Computed values

PBEsol gives HfPdIn (P-62m) a mean density of states in a window of roughly ±0.2 eV centred on EF of 0.518 states/eV per atom.

PBEsol predicts that Ta2Rh2In (I4/mmm) has a lowest zone-centre optic mode frequency (negative when imaginary) of 90.45 cm⁻¹.

PBEsol predicts that TeSe2O6 (P21/c) has an electron effective mass m* of 0.37 m₀.

HSE06 gives the (0 1 0) face of monoclinic Au₆Pd₂Cr (C2/m, monoclinic) (4.0 Å thick film) (remark: not the ground state) a net magnetization of 0.5 Bohr magnetons per atom.

MS0 predicts that a neutral missing tin atom (VSn) (site 3 of 3) in orthorhombic Sn₄Ga₃MgSr₂ (C222, orthorhombic) (30-atom supercell) has a mean density of states in a window of roughly ±0.4 eV centred on EF of 0.416 states/eV per atom.

r²SCAN+rVV10 predicts that neutral oxygen at an interstitial site (Oᵢ) in trigonal Sn₇Nb₁₀ (P3̄1m, trigonal) (34-atom supercell) has a mean density of states in a window of roughly ±0.4 eV centred on EF of 0.602 states/eV per atom.

LDA gives a cadmium-on-aluminum substitution (CdAl) (next to 1 As and 3 P) in orthorhombic Al₆P₅As (C222, orthorhombic) (sublattice concentration 1/24) (remark: doubtful: it includes the strain energy of another functional's geometry) an energy of substitution of 2.1 eV.

r²SCAN+SOC predicts that Ta5Ga3 (I4/mcm) has a mean density of states in a window of roughly ±0.4 eV centred on EF of 0.555 states/eV per atom.

HSE06 predicts that the (100) surface of TiSi (Cmmm) (12.6 Å film) (remark: doubtful) has a mean density of states in a window of roughly ±0.2 eV centred on EF of 0.401 states/eV per atom.

HSE06 predicts that trigonal ordered Cd₀.₂₅Zn₀.₇₅S₀.₇₅Se₀.₂₅ (P3m1, trigonal) has a length of lattice vector a of 3.951 Å and a c-axis lattice parameter of 26.11 Å.

PET-OMAD-S (machine-learned potential) gives Rb2Cs2Au8As3P (C222) (remark: doubtful: it relaxed to a cell whose proportions differ from the given one's by over 8%) an E_form of -0.3 eV per atom.

r2SCAN gives the (1 0 0) face of orthorhombic MoV₅ (Cmmm, orthorhombic) (4.2 Å thick film) an average distance from each atom to its closest neighbor of 2.422 Å, a separation of the film's two opposite outermost atomic planes of 2.017 Å and a closest atom–atom distance of 2.406 Å.